Simulation summary

## KScTi2O6 [P4/mmm]
revPBE results
effective mass of electrons: 0.68 mₑ